formula & symmetry & system & functional & work function [eV] \\
\hline
TiW3 & R-3m & (0001) surface, 5.5 Å film & HSE06 & 3.94 \\
RuCoCu$_2$ & P4/mmm, #123 & (110) slab, 3.5 Å slab & GGA-PBEsol & 4.80 \\
Pd$_4$Cu$_5$ & I4/mmm, #139 & (100) slab, 8.0 Å slab & r²SCAN & 4.59 \\
Ta$_3$NbMo$_2$ & P4/mmm, #123 & (110) slab, 4.5 Å slab & r²SCAN+SOC & 4.54 \\
YScAu$_2$Ga$_2$ & P-3m1, #164 & (11-20) slab, 8.8 Å slab & mBEEF & 4.41 \\
AgCuAl & I4mm, #107 & (100) slab, 4.7 Å slab & GGA-PBEsol & 4.28 \\
La2NiAu2 & C2/m & (010) surface, 8.0 Å film & GGA-PBEsol & 3.31 \\
HfTa$_2$Ge$_2$ & P4/mbm, #127 & (100) slab, 6.9 Å slab & r²SCAN+SOC & 4.45 \\
NbNi3 & P63/mmc & (0001) surface, 6.4 Å film & r²SCAN+rVV10 & 4.94 \\
LaY$_2$Sc$_2$ & P4/mbm, #127 & (100) slab, 9.1 Å slab & r²SCAN & 3.20 \\
Ir$_3$Rh & I4/mmm, #139 & (100) slab, 3.8 Å slab & r²SCAN+rVV10 & 5.65 \\
CaIr$_2$SiGe & I4mm, #107 & (100) slab, 4.1 Å slab & r²SCAN & 4.42 \\